DFT results

compound; symmetry; case; method; remark; surface energy per unit area [J/m^2]
orthorhombic TiMo3N2; Imm2; (010) surface plane, thickness t = 6.3 Å; MACE-MPA-0 (machine-learned potential); -; 2.04
rock-salt LiCl; -; (110) surface plane, thickness t = 14.3 Å; r2SCAN; -; 0.40
fluorite-type PtSn2; -; (111) surface plane, thickness t = 7.6 Å; LDA; -; 0.71
arsenopyrite FeAsS; -; (001) surface plane, thickness t = 5.3 Å; PBEsol; doubtful; 1.22
Ba2PCl; R-3m; (11-20) surface, 6.8 Å film; LDA; -; 0.76
MgCd2S3; Pmn21; (100) surface, 4.1 Å film; PBEsol; -; 0.43
tetragonal SrLaCuO4; I4mm; (100) surface plane, thickness t = 3.8 Å; r2SCAN; doubtful: it includes the strain energy of another functional's geometry; 0.97
rhombohedral TaSiC2; R3m; (11-20) surface plane, thickness t = 8.0 Å; PBEsol; -; 2.08
rhombohedral ordered In0.4Al0.6As0.8Sb0.2; R3m; (11-20) surface plane, thickness t = 6.4 Å; PET-OMat-S (machine-learned potential); -; 0.54
InAuCuSb; P3m1; (11-20) surface, 6.5 Å film; PBEsol; doubtful: it includes the strain energy of another functional's geometry; 0.99
monoclinic MnFeGe2; P2_1; (100) surface plane, thickness t = 13.9 Å; PBEsol; -; 1.67
rock-salt InN; -; (001) surface plane, thickness t = 9.3 Å; LDA; -; 1.04
trigonal CuFeSe2; P3m1; (11-20) surface plane, thickness t = 3.9 Å; PBEsol; doubtful: it includes the strain energy of another functional's geometry; 0.42
chalcopyrite CuGaSe2; -; (110) surface plane, thickness t = 5.9 Å; vdW-DF2; doubtful: it includes the strain energy of another functional's geometry; 0.42
orthorhombic Hf4ZrC2N3; Imm2; (010) surface plane, thickness t = 4.6 Å; PBE; -; 1.68
monoclinic ordered Hf0.5Ti0.5O2; P2/c; (001) surface plane, thickness t = 5.0 Å; PBEsol; -; 1.20
galena (PbS); Fm-3m; (001) surface plane, thickness t = 9.0 Å; AM05; -; 0.24
ilmenite CdTiO3; -; (10-11) surface plane, thickness t = 4.3 Å; PBEsol; -; 1.01
fluorite-type LaH2; Fm-3m; (110) surface plane, thickness t = 5.9 Å; revPBE+D3(BJ); -; 1.22
Zr3Al; P63/mmc; (0001) surface, 10.0 Å film; PET-OMAD-S (machine-learned potential); -; 1.64
orthorhombic MgCO3; Pnma; (110) surface plane, thickness t = 9.4 Å; PBE; -; 0.59
MnP-type NiSi; Pnma; (100) surface, 7.6 Å film; PBEsol; -; 2.43
rhombohedral ordered In0.6Al0.4P0.4As0.6; R3m; (11-20) surface plane, thickness t = 8.3 Å; r2SCAN; -; 0.70
orthorhombic CsRbSiBrI5; Imm2; (010) surface plane, thickness t = 4.0 Å; MS2; doubtful: it includes the strain energy of another functional's geometry; 0.10